Nb<sub>4</sub>Ti<sub>3</sub>Ba<sub>8</sub>O<sub>24</sub> (P-3m1) by r2SCANh → high-frequency dielectric constant 4.84, minimum optical phonon frequency at q = 0 -222 1/cm, max. Gamma-point phonon frequency (incl. LO/TO splitting) 883 1/cm
SnNi<sub>2</sub>Lu<sub>5</sub> (I4/mcm), NM calculation by DFT (r2SCAN) → ΔH<sub>f</sub> -0.47 eV per atom
Zn<sub>2</sub>CdTe<sub>3</sub> (Cc), gap: own, wavelength: 589, thickness: 500 by r2SCAN with independent particles and HSEsol's gap, at long wavelengths → index of refraction n(λ → ∞) at the independent-particle level 2.74, static birefringence Δn (IPA) 0.009
GaPd<sub>7</sub> (Fm-3m) by DFT (r2SCAN) → ΔH<sub>f</sub> -0.24 eV per atom
ZnLaPO (P4/nmm) by DFT (r2SCAN) → e-ph coupling parameter for 0.05 excess electrons per atom using the r²SCAN functional 0.468, logarithmic average phonon frequency ω<sub>log</sub> at a doping of 0.05 electrons per atom in r2SCAN 7.4 meV, superconducting T<sub>c</sub> from an anisotropic r2SCAN calculation with 0.05 extra electrons/atom 0.8 K, T<sub>c</sub> at 0.05 e/atom electron doping (r2SCAN) 0.7 K
Mn3Co4Ge (I4/mmm), (114) surface by DFT (r2SCAN) → workfunction 4.43 eV
Nb<sub>3</sub>N<sub>2</sub> (R-3c), temperature: 300, mass of: N, mass: 56.0 by Boltzmann equation in r2SCAN+rVV10, with N's mass set to 56 (remark: without scattering by electrons; metallic, and in good metals electrons carry most of the heat; the lattice part leaves out scattering by electrons, so may be too high) → r2SCAN Boltzmann-transport lattice thermal conductivity κ<sub>lat</sub> at 300 K, averaged over x, y and z, with the mass of one element artificially changed 30.20 W/m-K, largest principal value of the r2SCAN BTE lattice thermal conductivity tensor at 300 K with the mass of one element artificially altered 32.51 W/m-K, lowest directional κ<sub>L</sub> at 300 K (r2SCAN, phonon BTE, mass of one element altered) 29.04 W/m-K, lattice thermal conductivity anisotropy κ<sub>max</sub>/κ<sub>min</sub> at 300 K with one element's mass changed (BTE, r2SCAN) 1.12, direction-averaged κ<sub>L</sub> at 300 K without isotope scattering (r2SCAN phonon BTE, modified atomic mass for one element) 30.25 W/m-K, κ<sub>L</sub> along a at 300 K (BTE, r2SCAN, one element's mass modified) 29.04 W/m-K
(11-20)-oriented Ga<sub>3</sub>O<sub>7</sub>P surface (R3m) by DFT (r2SCAN) → surface energy γ 1.96 J m-2
Pt<sub>5</sub>Lu (Cmmm) by DFT (r2SCAN) → ΔH<sub>f</sub> -0.73 eV per atom
Ta<sub>3</sub>TiB<sub>4</sub> (Cm) by DFT (r2SCAN) → crystal density 11.91 g/cm³, formation energy with respect to competing phases -17 meV/atom, cohesive energy per atom 7.58 eV per atom, electronic density of states at the Fermi level N(E<sub>F</sub>) 0.22 per eV per atom
tetragonal HoMn₂Si₂ (I4/mmm) by DFT (r2SCAN) → crystal density 7.05 g/cm³, formation energy with respect to competing phases -56 meV/atom, electronic density of states at the Fermi level N(E<sub>F</sub>) 0.37 per eV per atom
(11-2)-oriented HfTeO<sub>5</sub> surface (C2/c) by DFT (r2SCAN) → surface energy γ 0.96 J m-2
AsTeSe (C2/m) by r2SCAN+rVV10 → ΔH<sub>f</sub> -0.01 eV per atom
(001)-oriented FeCaBaN<sub>2</sub> surface (C2/m) by DFT (r2SCAN) → ionization potential (IP) 1.38 eV
chalcopyrite copper gallium diselenide (I-42d) by AMSET without the carriers' screening of phonons (r2SCAN's bands fitted to HSE06's, with spin-orbit coupling) → S (AMSET, n<sub>e</sub> = 10¹⁹ cm⁻³, T = 600 K) -142 uV/K, electron POP scattering rate at 600 K (undoped crystal) 29.2 per ps, ratio of POP to total scattering rate for electrons in the pristine crystal at T = 600 K 93 %
BaPt2O6 (P-31m) by DFT (r2SCAN) → crystal density 7.50 g/cm³, formation energy with respect to competing phases 45 meV/atom, cohesive energy per atom 4.53 eV per atom, electronic density of states at the Fermi level N(E<sub>F</sub>) 0.08 per eV per atom